{"compound": "Pca2₁ ZrO2 with 3.12% Sr on cation sites, compensated by vacancies on 1.56% of O sites", "system": "(001) film at +1% biaxial strain, one quasi-random Zr31SrO63 cell, uniform polarization reversal through the tetragonal structure", "method": "HSE06 on r2SCAN+rVV10 geometries", "remark": "not checked against measurements; the tetragonal structure is distorted", "switching barrier [meV per formula unit]": 33.1}
{"compound": "wurtzite AlN with Y on 8.33% of the cation sites, with the dopants confined to every second basal plane", "system": "stress-free, Al44Y4N48 cell, lowest unconstrained path found for polarization reversal in 48 formula units", "method": "PBEsol", "remark": "not checked against measurements", "switching barrier [meV per formula unit]": 80.2}
{"compound": "scandium-doped wurtzite GaN (50% of cation sites)", "system": "(0001) film at +1% biaxial strain, one quasi-random Ga24Sc24N48 cell, lowest unconstrained path found for polarization reversal in 48 formula units", "method": "PBEsol", "remark": "not checked against measurements", "switching barrier [meV per formula unit]": 49.4}
{"compound": "Pca2₁ HfO2 with 3.12% Mg on cation sites, compensated by vacancies on 1.56% of O sites", "system": "(111) film at +1% biaxial strain, one quasi-random Hf31MgO63 cell, uniform polarization reversal through the tetragonal structure", "method": "LDA", "remark": "not checked against measurements; the tetragonal structure is distorted", "switching barrier [meV per formula unit]": 58.8, "energy of the reversed state relative to the start, with the dopants left in place [meV per formula unit]": 7.6, "spontaneous polarization (half the charge switched along c) [μC/cm²]": 50.6}
{"compound": "polar Pca2₁ phase of ZrO2 with 6.25 cat.% Y and 6.25 cat.% Ta", "system": "(001) film at -2% biaxial strain, one quasi-random Zr28Y2Ta2O64 cell, uniform polarization reversal through the tetragonal structure", "method": "r2SCAN", "remark": "not checked against measurements", "switching barrier [meV per formula unit]": 41.4, "energy of the reversed state relative to the start, with the dopants left in place [meV per formula unit]": -3.8, "spontaneous polarization (half the charge switched along c) [μC/cm²]": 57.9}
{"compound": "wurtzite Zn0.67Mg0.33O with Ga on 12.5% of the cation sites and compensating vacancies on 6.25% of the cation sites", "system": "stress-free, one quasi-random Zn23Mg16Ga6O48 cell, lowest unconstrained path found for polarization reversal in 48 formula units", "method": "LDA", "remark": "not checked against measurements", "switching barrier [meV per formula unit]": 15.7}
{"compound": "Sc-doped polar orthorhombic (Pca2_1) ZrO2 with Sc on 6.25% of cation sites, compensating vacancies on 1.56% and uncompensated vacancies on 1.56% of the O sites", "system": "stress-free, one quasi-random Zr30Sc2O62 cell, uniform polarization reversal with oxygen crossing the cation planes, through Pbcm", "method": "LDA", "remark": "not checked against measurements", "switching barrier [meV per formula unit]": 126.9, "energy of the reversed state relative to the start, with the dopants left in place [meV per formula unit]": 10.5, "spontaneous polarization (half the charge switched along c) [μC/cm²]": 66.2}
{"compound": "polar orthorhombic ZrO2 whose cation sites are 6.25% Al and 6.25% Ga, with 3.12% of the O sites vacant to compensate", "system": "stress-free, one quasi-random Zr28Al2Ga2O62 cell, lowest unconstrained path found for polarization reversal in 32 formula units", "method": "HSE06 on r2SCAN+rVV10 geometries", "remark": "not checked against measurements; the polar phase is strongly distorted; the saddle is unconfirmed", "switching barrier [meV per formula unit]": 69.9}
{"compound": "polar Pca2₁ phase of ZrO2 with 6.25 cat.% Gd and 6.25 cat.% Ta", "system": "stress-free, one quasi-random Zr28Gd2Ta2O64 cell, uniform polarization reversal with the polar and spacer layers swapping roles", "method": "HSE06 on r2SCAN+rVV10 geometries", "remark": "not checked against measurements", "switching barrier [meV per formula unit]": 32.4}
{"compound": "Pca2₁ Hf0.5Zr0.5O2 with 6.25% Ga on cation sites, compensated by vacancies on 1.56% of O sites", "system": "stress-free, one quasi-random Hf15Zr15Ga2O63 cell, lowest unconstrained path found for polarization reversal in 32 formula units", "method": "r2SCAN+rVV10", "remark": "not checked against measurements", "switching barrier [meV per formula unit]": 30.1}
{"compound": "wurtzite Al0.83Sc0.17N with charge-compensating vacancies on 4.17% of cation sites and 4.17% of N sites", "system": "stress-free, one quasi-random Al38Sc8N46 cell, uniform polarization reversal through the layered hexagonal structure", "method": "PBEsol", "remark": "not checked against measurements", "switching barrier [meV per formula unit]": 58.4, "energy of the reversed state relative to the start, with the dopants left in place [meV per formula unit]": 0.3}
{"compound": "Zr-doped wurtzite AlN with Zr on 18.8% of cation sites and charge-compensating vacancies on 6.25% of cation sites", "system": "stress-free, one quasi-random Al36Zr9N48 cell, uniform polarization reversal through the layered hexagonal structure", "method": "PBEsol", "remark": "not checked against measurements", "switching barrier [meV per formula unit]": 77.9, "energy of the reversed state relative to the start, with the dopants left in place [meV per formula unit]": 6.4, "spontaneous polarization (half the charge switched along c) [μC/cm²]": 107.0}